compound; system; method; remark; result
Si; point defect Ir_i, charge 0, spin 1/2, about Cs symmetry, nucleus: Si with 4 Si at 2.33 to 2.53 Å and 1 Ir at 2.38 Å, 4.69 Å from the atom with the most spin; r2SCAN on HSE06 geometries; -; net spin on the atom (in its Voronoi cell) 0.123 electrons
ferroelectric orthorhombic HfO2; V_O–V_O pair, charge -1, spin 1/2, on the O site with 4 Hf at a mean 2.18 Å and the O site with 4 Hf at a mean 2.18 Å, about C1 symmetry, nucleus: Hf with 6 O at 2.03 to 2.20 Å, 3.32 Å from the atom with the most spin; DFT-HSE06; "this charge is never the stable one; the electron may be partly the host's own"; "net spin on the atom (in its Voronoi cell) 0.041 electrons; net s spin on the atom (in its PAW sphere) 0.001 electrons; net p spin on the atom (in its PAW sphere) 0.001 electrons; net d spin on the atom (in its PAW sphere) 0.027 electrons"